Simulation summary

compound	symmetry	system	observed	theory	remark	ΔH_f [eV/atom]
niobium dioxide	P63/mmc, hexagonal	sheet, 1 layer thick	-	DFT (LDA)	-	-2.63
Ca4Si6BC	R3	-	-	PET-MAD-S 1.6 (machine-learned potential)	-	-0.26
Co4ScLa3Te4	P-43m, cubic	-	-	DFT-PBEsol	doubtful: it includes the strain energy of another functional's geometry	-0.72
In2PAs	P3m1	-	-	DFT-PBE	doubtful: it includes the strain energy of another functional's geometry	-0.21
chalcopyrite ZnSiAs2	I-42d	-	formation enthalpy -92.9 kJ/mol	PET-OMat-S+D3(BJ) (machine-learned potential)	-	-0.14
ZnMg5O6	P31m, trigonal	-	-	MACE-MPA-0+D3(BJ) (machine-learned potential)	-	-2.64
ordered Cd0.2Mg0.8O	Cm, monoclinic	-	-	PBE+D4	doubtful: it includes the strain energy of another functional's geometry	-2.38
WNb3Te6S2	-	sheet	-	DFT-r2SCAN	-	-0.59
Al2ScP3	P-6m2, hexagonal	-	-	DFT-PBE	-	-0.70
Ti2ZrRuO8	Immm	-	-	SevenNet-0 (machine-learned potential)	-	-2.56
KInTe2	I4/mcm	-	-	DFT-PBEsol	-	-0.67
Hg3Li	P63/mmc, hexagonal	-	formation enthalpy -113 kJ/mol	vdW-DF-cx	doubtful: it includes the strain energy of another functional's geometry	-0.23
ordered SnS0.5Se0.5	R-3m, rhombohedral	-	-	DFT-r2SCAN	doubtful: it includes the strain energy of another functional's geometry	-0.41
Bi3AsSb4Se6Te6	Pm, monoclinic	-	-	RPBE+D3	doubtful: it includes the strain energy of another functional's geometry	-0.22
AlTi4Si4Ge3	C2, monoclinic	-	-	SCAN	doubtful: it includes the strain energy of another functional's geometry	-0.47
ZrHfNiCo3Si4	P2, monoclinic	-	-	DFT-PBEsol	-	-0.86